Calculated properties

Task: estimate the r2SCAN result for MnN(110) (I4/m, tetragonal) (5.3 Å thick).
Answer: work function Φ 5.25 eV

Task: estimate the HSE06 result for Fe2Pt2PdNi(010) (Cm, monoclinic) (3.8 Å thick).
Answer: work function Φ 4.84 eV

Q: What does HSE06 give for Pt3Ni(100) (I4/mmm, tetragonal) (3.8 Å thick) (remark: doubtful)?
A: The work function Φ is 5.38 eV.

Q: What does LDA give for Ca4Zn2Al(0001) (R-3m, rhombohedral) (8.4 Å thick)?
A: The work function Φ is 2.69 eV.

Task: estimate the SOGGA result for a (100) surface slab of CaZn2Al2 (ca. 8 Å thick, outermost aluminum exchanged for silicon).
Answer: work function Φ 3.90 eV

Task: estimate the r²SCAN+SOC result for TaWMo2P4(11-20) (P3m1, trigonal) (6.4 Å thick).
Answer: work function Φ 4.48 eV

Q: What does PBEsol give for Ag2CuSn(100) (Pmmn, orthorhombic) (4.6 Å thick)?
A: The work function Φ is 4.52 eV.

Q: What does BEEF-vdW give for a (010) surface slab of TiNb3Ga2 (film thickness ~13 Å, plane indexed on the ordered lattice, Al replacing the outermost Ga atoms)?
A: The work function Φ is 4.62 eV.

Q: What does GAM give for WCo5(10-10) (P-62m, hexagonal) (7.5 Å thick) (remark: doubtful)?
A: The work function Φ is 4.25 eV.

Q: What does PBEsol give for Hf2Pt2AlSb(110) (I-42d, tetragonal) (6.6 Å thick)?
A: The work function Φ is 4.22 eV.

Q: What does LDA give for Rh3Sn(10-10) (P63/mmc, hexagonal) (9.6 Å thick)?
A: The work function Φ is 4.93 eV.

Task: estimate the PBEsol result for Fe3Ir8(100) (C2/m, monoclinic) (12.2 Å thick).
Answer: work function Φ 5.14 eV

Q: What does optPBE-vdW give for Y6RuGa2(10-10) (P-62m, hexagonal) (13.4 Å thick)?
A: The work function Φ is 3.19 eV.

Task: estimate the LDA result for the (11-20) surface of Zr3Ta2AlC2 (P3m1) (4.7 Å film).
Answer: work function Φ 3.37 eV

Task: estimate the PBEsol result for the (110) surface of Au5Zn4Ge (P4/mmm) (4.5 Å film).
Answer: work function Φ 4.75 eV

Q: What does optB86b-vdW give for an atomically thin sheet of TaPt2SSe5 (Cm, monoclinic) (2-layer slab) (remark: doubtful)?
A: The work function Φ is 4.55 eV.